Calculated properties

SSeTe4Zn6 (space group I222), -1.6% biaxial strain in the (010) plane; Stillinger-Weber (force field) (remark: doubtful: it relaxed to a cell whose proportions differ from the given one's by over 8%; without LO-TO splitting); top zone-centre optical mode: 393 cm-1
ordered MgSnSe1.5Te0.5 (space group Cm); DFT-r2SCAN (remark: without LO-TO splitting); top zone-centre optical mode: 238 cm-1
Hf2CrMn3 (space group R-3m), -1.5% uniaxial strain along [1-100]; DFT-PBEsol (remark: without LO-TO splitting); top zone-centre optical mode: 354 cm-1
InGa3N3As (space group Cm); SevenNet-l3i5 (machine-learned potential) (remark: without LO-TO splitting); top zone-centre optical mode: 463 cm-1
Ag3Cu (space group Pm-3m); vdW-DF3-opt1 (remark: without LO-TO splitting); top zone-centre optical mode: 192 cm-1
BaCa2Al (space group P4/mmm); DFT-HSE06 (remark: without LO-TO splitting); top zone-centre optical mode: 195 cm-1
AgGa2W (space group P4/mmm); DFT-HSE06 (remark: without LO-TO splitting); top zone-centre optical mode: 216 cm-1
HgPtCl6 (space group C2/m); MACE-MPA-0+D3(BJ) (machine-learned potential) (remark: without LO-TO splitting); top zone-centre optical mode: 334 cm-1
V4MoC4 (space group I4/m); GFN1-xTB (tight binding) (remark: without LO-TO splitting); top zone-centre optical mode: 604 cm-1
ordered In0.25Ga0.25Al0.5P (space group P-42m), +2.4% uniaxial strain along [001], other dimensions held; PET-OMAD-S (machine-learned potential) (remark: without LO-TO splitting); top zone-centre optical mode: 400 cm-1
InPt2SiSr2 (space group P4mm); PET-OMat-S (machine-learned potential) (remark: without LO-TO splitting); top zone-centre optical mode: 282 cm-1
AlNbO6Pb2 (space group P4/mmm); MACE-MPA-0 (machine-learned potential) (remark: without LO-TO splitting); top zone-centre optical mode: 655 cm-1
YZn2Zr (space group Fm-3m); HISS (remark: without LO-TO splitting); top zone-centre optical mode: 195 cm-1
HfIr3 (space group Pm-3m); MACE-MPA-0 (machine-learned potential) (remark: without LO-TO splitting); top zone-centre optical mode: 156 cm-1
CuGeTi2 (space group P4/mmm), -0.5% biaxial strain in the (001) plane; DFT-PBEsol (remark: without LO-TO splitting); top zone-centre optical mode: 330 cm-1
RbS2Y (space group P6_3/mmc); DFT (LDA) (remark: without LO-TO splitting); top zone-centre optical mode: 313 cm-1